DFT results

- PrSi (space group Pnma): DFT (r2SCAN) root-mean-square Fermi velocity 0.39 ×10⁶ m/s, logarithmic moment ωln of the Eliashberg function 16 meV, root-mean-square phonon energy ħω_2 weighted by electron–phonon coupling 21 meV, EPC constant λ × second moment of the phonon energy ⟨ω²⟩ 170 meV², phonon energy at which the cumulative electron-phonon coupling λ(ω) reaches half its total 14 meV, phonon cutoff energy 39 meV
- silver indium ditelluride (space group Pna2_1, No. 33), positive charge carriers (holes): r²SCAN+SOC (remark: The undoped crystal's own electrons and holes change the coefficient by 10 μV/K or more up to 10¹⁸ per cm³ at 600 K and up to 10¹⁹ at 900 K, and the second set's often at heavier doping and lower temperature too. Those values, of which some even have their sign reversed, hang on the gap, and on giving electrons and holes the same relaxation time. r2SCAN usually makes a gap too narrow. HSE06 gives these bands a gap of 0.85 eV) thermopower at 300 K for a doping level of 1e+18 cm⁻³ 420 μV/K, thermopower at 300 K for a doping level of 1e+19 cm⁻³ 241 μV/K, thermopower at 300 K for a doping level of 1e+20 cm⁻³ 107 μV/K, thermopower at 300 K for a doping level of 1e+21 cm⁻³ 24 μV/K
- HfTiS4 (space group P2/m, No. 10), positive charge carriers (holes): r²SCAN+SOC (remark: The undoped crystal's own electrons and holes change the coefficient by 10 μV/K or more up to 10¹⁹ per cm³ at 600 K and up to 10¹⁹ at 900 K, and the second set's often at heavier doping and lower temperature too. Those values hang on the gap, and on giving electrons and holes the same relaxation time. r2SCAN usually makes a gap too narrow. HSE06 gives these bands a gap of 1.08 eV) thermopower at 300 K for a doping level of 1e+18 cm⁻³ 581 μV/K, thermopower at 300 K for a doping level of 1e+19 cm⁻³ 383 μV/K, thermopower at 300 K for a doping level of 1e+20 cm⁻³ 187 μV/K, thermopower at 300 K for a doping level of 1e+21 cm⁻³ 52 μV/K
- Mg2Cd2TeSe3 (space group C2, No. 5), positive charge carriers (holes): r²SCAN+SOC thermopower at 600 K for a doping level of 1e+18 cm⁻³ 654 μV/K, thermopower at 600 K for a doping level of 1e+19 cm⁻³ 456 μV/K, thermopower at 600 K for a doping level of 1e+20 cm⁻³ 267 μV/K, thermopower at 600 K for a doping level of 1e+21 cm⁻³ 114 μV/K